Relaxed structures from a DFT study of Sn at the coincidence interface of W(001) with TiN(001)

They can include metastable forms and reference structures, such as a clean host or a free molecule. Learned potentials proposed many of the starting structures, and made any amorphous part.

A slab (N36SnTi36W71), relaxed in r2SCAN with the first 26 atoms held:
144
Lattice="6.3378 6.3378 0 -6.3378 6.3378 0 0 0 34.14" pbc="T T F"
N 4.22 8.4 12.74
Ti -2.116 4.141 12.835
Ti 2.026 4.206 12.84
N -2.119 6.201 12.781
Ti 0.068 2.067 12.921
N -0.037 4.132 12.942
Ti -4.272 6.193 12.874
Ti 0.036 6.19 12.873
Ti 2.041 8.398 12.907
Ti 0.068 10.536 12.866
Ti 4.22 6.175 13.001
N 2.133 6.314 12.973
N 6.306 6.317 12.971
N -4.193 8.297 13.003
N -0.04 8.288 12.989
Ti -2.117 8.389 13.007
N 2.137 10.468 12.963
N -2.12 10.441 13.229
W -0.519 0.673 15.1
W -3.765 3.986 15.102
W -0.496 3.985 15.098
W 2.596 7.008 15.104
W -3.68 7.329 15.145
W -0.574 7.338 15.132
W 2.849 3.907 15.223
W -0.785 10.265 15.238
Sn 2.119 4.131 4.461
N -0.02 2.001 6.54
N -2.114 4.13 6.496
N -4.226 6.247 6.51
N -0.022 6.265 6.546
N 4.239 6.261 6.544
N -2.099 8.339 6.548
N 2.111 8.356 6.505
N -0.009 10.467 6.531
Ti -0.047 4.128 6.6
N 2.117 4.13 6.646
Ti 2.119 6.296 6.607
Ti -4.22 8.304 6.606
Ti -2.065 10.467 6.607
Ti -2.107 6.246 6.657
Ti -0.009 8.348 6.683
Ti 4.229 8.355 6.651
Ti 2.113 10.467 6.676
Ti -0.011 12.59 6.683
N -0.002 4.13 8.638
N -2.115 6.246 8.647
N 4.223 8.355 8.643
Ti 0.013 2.03 8.672
Ti -2.12 4.134 8.665
Ti 2.114 4.133 8.67
Ti -4.236 6.237 8.686
Ti 0.015 6.229 8.682
N 2.114 6.247 8.659
Ti 4.214 6.232 8.668
N -4.226 8.356 8.662
Ti -2.124 8.368 8.675
N -0.008 8.357 8.685
Ti 2.102 8.365 8.677
N -2.113 10.47 8.675
Ti -0.006 10.473 8.722
N 2.105 10.469 8.664
N -0.009 12.586 8.684
Ti 2.12 10.458 10.744
N 0.009 2.023 10.807
N -2.115 4.133 10.77
Ti -0.014 4.12 10.765
N 2.114 4.132 10.79
N -4.233 6.25 10.795
N -0.002 6.246 10.793
N 4.22 6.228 10.839
Ti -2.117 6.292 10.803
Ti 2.138 6.275 10.816
Ti -0.042 8.346 10.817
Ti 4.226 8.323 10.818
Ti -4.195 8.354 10.842
N 2.096 8.357 10.805
N -0.014 10.47 10.819
Ti -0.034 12.616 10.801
N -2.119 8.375 10.851
Ti -2.124 10.459 10.872
W -2.131 2.385 16.593
W 1.02 2.394 16.637
W -5.287 5.552 16.623
W -2.128 5.563 16.599
W 1.026 5.551 16.621
W 1.055 8.734 16.638
W 4.204 5.59 16.712
W -2.13 8.704 16.777
W -3.706 3.974 18.247
W -0.557 3.974 18.247
W -0.542 0.814 18.257
W 2.607 3.979 18.277
W -3.724 7.126 18.267
W -0.536 7.127 18.26
W 2.617 7.153 18.261
W -0.533 10.316 18.284
W -2.132 2.392 19.812
W 1.031 2.386 19.831
W -5.297 5.556 19.831
W -2.132 5.55 19.819
W 1.036 5.558 19.834
W 4.208 5.565 19.848
W 1.044 8.726 19.832
W -2.13 8.724 19.864
W -0.548 0.803 21.416
W -3.716 3.969 21.414
W -0.547 3.972 21.422
W 2.622 3.971 21.418
W -3.715 7.14 21.42
W -0.546 7.139 21.412
W 2.622 7.142 21.426
W -0.545 10.31 21.423
W -2.129 2.388 22.988
W 1.033 2.39 23
W -2.127 5.55 22.997
W -5.298 5.557 23
W 1.033 5.55 23.007
W 4.203 5.555 23.008
W -2.133 8.722 23.014
W 1.038 8.72 23.002
W -0.551 0.813 24.573
W -3.704 3.965 24.573
W -0.54 3.976 24.613
W 2.601 3.958 24.556
W -0.557 7.117 24.555
W 2.62 7.137 24.598
W -3.697 7.156 24.574
W -0.547 10.307 24.571
W -2.111 2.406 26.148
W -5.27 5.585 26.146
W 1.055 2.388 26.198
W 1.029 5.546 26.218
W 4.173 5.514 26.17
W -2.127 5.571 26.198
W -2.132 8.724 26.214
W 0.998 8.69 26.167
W 2.61 3.942 27.572
W 5.63 6.949 27.63
W -0.573 7.131 27.572
W -3.691 7.155 27.584
W 2.813 7.332 27.645
W 2.433 10.149 27.629
W -0.338 10.512 27.64

A slab (N36SnTi36W70), relaxed in r2SCAN with the first 26 atoms held:
143
Lattice="6.3378 6.3378 0 -6.3378 6.3378 0 0 0 34.14" pbc="T T F"
N 4.22 8.4 12.74
Ti -2.116 4.141 12.835
Ti 2.026 4.206 12.84
N -2.119 6.201 12.781
Ti 0.068 2.067 12.921
N -0.037 4.132 12.942
Ti -4.272 6.193 12.874
Ti 0.036 6.19 12.873
Ti 2.041 8.398 12.907
Ti 0.068 10.536 12.866
Ti 4.22 6.175 13.001
N 2.133 6.314 12.973
N 6.306 6.317 12.971
N -4.193 8.297 13.003
N -0.04 8.288 12.989
Ti -2.117 8.389 13.007
N 2.137 10.468 12.963
N -2.12 10.441 13.229
W -0.519 0.673 15.1
W -3.765 3.986 15.102
W -0.496 3.985 15.098
W 2.596 7.008 15.104
W -3.68 7.329 15.145
W -0.574 7.338 15.132
W 2.849 3.907 15.223
W -0.785 10.265 15.238
Sn 2.085 8.361 4.44
N -0.009 2.017 6.5
N -2.102 4.143 6.53
N 2.114 4.127 6.53
N -4.229 6.244 6.506
N -0.024 6.232 6.546
N 4.235 6.227 6.535
N -2.117 8.355 6.505
Ti 2.115 6.189 6.609
Ti -0.063 8.356 6.606
N 2.106 8.353 6.62
Ti 4.276 8.355 6.579
N -0.03 10.48 6.569
Ti 2.105 10.519 6.598
Ti -0.012 4.133 6.67
Ti -2.116 6.237 6.654
Ti -4.226 8.351 6.688
Ti -2.112 10.47 6.69
Ti -0.016 12.576 6.682
N -2.118 6.244 8.645
Ti 2.104 8.356 8.628
N 4.22 8.355 8.618
N 2.106 10.466 8.638
Ti 0.012 2.017 8.672
Ti -2.129 4.123 8.658
N -0.007 4.132 8.658
Ti 2.104 4.134 8.722
Ti -4.241 6.239 8.686
N 2.111 6.247 8.658
Ti 4.211 6.249 8.664
Ti 0.015 6.25 8.677
N -4.228 8.359 8.691
Ti -2.129 8.358 8.676
N -0.007 8.357 8.659
N -2.116 10.47 8.698
Ti 0.009 10.461 8.716
N -0.012 12.581 8.685
Ti -0.019 4.121 10.748
N 0.002 2.022 10.805
N -2.12 4.13 10.771
N 2.116 4.133 10.807
N -4.232 6.242 10.794
N -0.001 6.248 10.794
N 4.218 6.231 10.839
Ti -2.114 6.286 10.802
Ti 2.138 6.276 10.81
Ti -4.196 8.343 10.798
Ti -0.044 8.348 10.838
Ti 4.227 8.323 10.827
N -2.113 8.372 10.846
N 2.097 8.358 10.787
Ti -2.113 10.46 10.843
N -0.01 10.467 10.822
Ti 2.114 10.461 10.772
Ti -0.037 12.611 10.802
W -2.129 2.384 16.597
W 1.019 2.396 16.637
W -5.287 5.553 16.627
W -2.128 5.563 16.599
W 1.025 5.552 16.621
W 1.056 8.734 16.636
W 4.203 5.59 16.713
W -2.131 8.704 16.778
W -3.706 3.979 18.245
W -0.541 0.817 18.253
W -0.557 3.976 18.25
W 2.607 3.98 18.276
W -3.725 7.13 18.269
W -0.537 7.13 18.263
W 2.618 7.155 18.261
W -0.534 10.32 18.286
W -2.132 2.397 19.817
W 1.033 2.39 19.835
W -5.297 5.561 19.834
W -2.132 5.556 19.817
W 1.034 5.561 19.832
W 1.043 8.731 19.83
W 4.209 5.567 19.851
W -2.131 8.727 19.865
W -0.546 0.81 21.408
W -3.717 3.979 21.407
W -0.548 3.977 21.429
W 2.622 3.977 21.416
W -3.717 7.144 21.424
W -0.547 7.146 21.413
W 2.622 7.148 21.431
W -0.547 10.316 21.428
W -2.131 2.393 22.995
W 1.031 2.4 23.005
W -5.302 5.564 23.003
W -2.127 5.558 22.985
W 1.038 5.562 22.997
W 4.199 5.569 23.011
W -2.133 8.733 23.012
W 1.042 8.727 22.988
W -0.569 0.832 24.549
W -3.704 3.966 24.558
W -0.535 3.965 24.627
W 2.6 4.001 24.551
W -3.719 7.149 24.583
W -0.535 7.134 24.559
W 2.635 7.134 24.628
W -0.551 10.318 24.583
W -2.111 5.542 26.127
W 1.057 8.711 26.128
W -2.115 2.379 26.179
W 1.037 2.395 26.204
W 1.052 5.548 26.18
W -5.339 5.6 26.168
W 4.206 5.564 26.206
W -2.17 8.769 26.172
W -0.546 0.812 27.556
W 2.621 3.98 27.556
W -3.859 4.124 27.58
W -3.515 6.938 27.619
W -0.691 7.292 27.581
W -0.342 10.112 27.619
